First-principles data

crystal & symmetry & functional & ΔE relative to the P4/m configuration [meV/atom] \\
\hline
Cs₄F₂ICl & No. 128 & DFT (PBEsol) & 13.59 \\